DFT-PBEsol predicts that Al5 Co1 in P4/mmm has a density of states N(E) averaged over approximately E_F ± 0.2 eV of 0.425 states/eV per atom. rSCAN predicts that MnP-type PtSi has a density of states N(E) averaged over approximately E_F ± 0.2 eV of 0.218 states/eV per atom. DFT-PBEsol gives Ba2 Sb1 in I4/mmm (+3.6% [110]/[001] shear strain) a density of states N(E) averaged over approximately E_F ± 0.2 eV of 0.607 states/eV per atom. PBE+rVV10L predicts that Hf1 La2 Sc1 in Pmm2 has a density of states N(E) averaged over approximately E_F ± 0.2 eV of 1.589 states/eV per atom and a mean magnitude of the group velocity on the Fermi surface of 1.979 10⁵ m/s. DFT-PBE gives ScVGe4 in F222 (-0.5% biaxial strain in the (010) plane) a density of states N(E) averaged over approximately E_F ± 0.2 eV of 0.441 states/eV per atom, a total energy per atom referenced to zero strain of 0.876 meV per atom and a ⟨σ_∥⟩ (tension positive) of -1.489 GPa. DFT-r2SCAN predicts that Al2 Ga1 N4 Sb1 in P3m1 has a density of states N(E) averaged over approximately E_F ± 0.2 eV of 0.355 states/eV per atom. r²SCAN+rVV10 predicts that Hf1 Zr1 in Cmmm (4.5 GPa) has a density of states N(E) averaged over approximately E_F ± 0.2 eV of 1.426 states/eV per atom and a mean magnitude of the group velocity on the Fermi surface of 3.890 10⁵ m/s. DFT-PBE gives Hf2NbCr2N5 in R3m (-3% biaxial strain in the (0001) plane) a density of states N(E) averaged over approximately E_F ± 0.2 eV of 0.386 states/eV per atom, a spin polarisation in the vicinity of the Fermi level of 15.68 % and a largest atomic spin magnetic moment of 2.159 μ_B. LAK gives OsBC in P63mc a density of states N(E) averaged over approximately E_F ± 0.2 eV of 0.463 states/eV per atom. DFT-PBEsol predicts that an atomically thin sheet of Nb1 Se2 (+2% uniaxial strain along the shortest lattice vector) has a density of states N(E) averaged over approximately E_F ± 0.2 eV of 0.871 states/eV per atom, a total energy per atom referenced to zero strain of 2.834 meV per atom and a σ_2D (uniaxial, tensile positive) of 1.501 N/m. DFT-PBEsol gives Hf1 Se4 Sn1 in P4/mmm (1 GPa) a density of states N(E) averaged over approximately E_F ± 0.2 eV of 0.585 states/eV per atom. DFT-PBE predicts that Ge3 Ni3 Pt1 Si1 in Pm ((001)-plane biaxial strain: +1.6%, cell clamped out of plane) has a density of states N(E) averaged over approximately E_F ± 0.2 eV of 0.314 states/eV per atom, a total energy per atom referenced to zero strain of 7.455 meV per atom and a ⟨σ_∥⟩ (tension positive) of 4.978 GPa. DFT-r2SCAN gives B20 NiSi a density of states N(E) averaged over approximately E_F ± 0.2 eV of 0.306 states/eV per atom. DFT (LDA) gives Pd3 Si2 in P-6m2 a density of states N(E) averaged over approximately E_F ± 0.2 eV of 0.472 states/eV per atom. DFT (LDA) predicts that Mn1 N2 Pb2 in I4/mmm has a density of states N(E) averaged over approximately E_F ± 0.2 eV of 0.248 states/eV per atom and a largest atomic spin magnetic moment of 3.496 μ_B. DFT (LDA) predicts that Ag3 In4 in I4/mmm (+3% isotropic strain within the (001) plane) has a density of states N(E) averaged over approximately E_F ± 0.2 eV of 0.352 states/eV per atom, a total energy per atom referenced to zero strain of 7.489 meV per atom and a ⟨σ_∥⟩ (tension positive) of 1.960 GPa.